{"compound": "α-cristobalite SiO₂(101) with 4.9 single Si-OH groups per nm²", "system": "reaction O-Co(C5H5)* + H2O + H2O → O-Co(OH)* + CpH + H2O (co-reactant's ligand exchange; following O-H* + CoCp2 → O-Co(C5H5)* + CpH; the grafted Co is bonded to one O and one OH of the surface), 1.63 nm² cell", "method": "ωB97M-V//r2SCAN+rVV10", "remark": "not checked against measurements; the reference surface isn't in its lowest form; the reference surface relaxed to a lower form", "pre-reaction co-adsorption energy of both molecules, negative for binding [eV]": -1.47, "energy change on going from the separated reactants to the separated products [eV]": 0.55, "reaction energy from separated reactants to adsorbed products, before desorption [eV]": -0.19, "total desorption energy of the two gaseous products [eV]": 0.74}
{"compound": "Si(111), with one H on each top Si atom", "system": "etch step (*Si)SiH(OH)2 + HF(g) + H2O(g) → *SiH + H2O(g) + SiHF(OH)2(g) (HF breaking the last Si-Si back bond, with H2O as the proton's relay), 1.15 nm² cell", "method": "ωB97M-V//r2SCAN+rVV10", "remark": "not checked against measurements", "E_coads of both molecules before reaction (negative if bound) [eV]": -0.97, "energy change of reaction, separated reactants to products after desorption [eV]": -1.40, "reaction energy from the separated reactants to the adsorbed products, before desorption [eV]": -1.92, "total desorption energy of both gaseous products [eV]": 0.52}